DFT results

OH-terminated a-HfO2 (6.7 groups/nm²) with WCl5 dissociatively chemisorbed as WCl4* + Cl*, reaction WCl4* + H2 → WHCl3* + HCl, 1.19 nm² of surface per supercell by r2SCAN+rVV10 (remark: one patch of a glass that a learned potential made) => newly formed W-H bond length in the product 1.70 Å